Simulation summary

According to HSE06, the Au-Be compound Au₂Be (space group No. 139) (crystal structure from r2SCAN) has a product ρλ of resistivity and mean free path (constant mean free path, along a) of 8.60 ×10⁻¹⁶ Ω m², a product ρλ of resistivity and mean free path (constant mean free path, along c) of 8.66 ×10⁻¹⁶ Ω m² and a product ρλ of resistivity and mean free path (constant mean free path, from the conductivity's mean over directions) of 8.62 ×10⁻¹⁶ Ω m².
According to r2SCAN + spin-orbit coupling, half-Heusler MgNiBi (space group F-43m) (r2SCAN structure) has a product ρλ of resistivity and mean free path (constant mean free path) of 12.7 ×10⁻¹⁶ Ω m².
At the LAK level, the Li-Mg-Au-Sn compound LiMgAuSn (space group No. 216) (crystal structure from r2SCAN) (remark: the lattice has imaginary phonons at 295 K in one or more functionals) shows a product ρλ of resistivity and mean free path (constant mean free path) of 32.7 ×10⁻¹⁶ Ω m².
According to HSE06, the Mg-Hg compound Mg₃Hg (space group No. 155) (crystal structure from r2SCAN) has a product ρλ of resistivity and mean free path (constant mean free path, along a) of 16.5 ×10⁻¹⁶ Ω m², a product ρλ of resistivity and mean free path (constant mean free path, along c) of 17.7 ×10⁻¹⁶ Ω m² and a product ρλ of resistivity and mean free path (constant mean free path, from the conductivity's mean over directions) of 16.9 ×10⁻¹⁶ Ω m².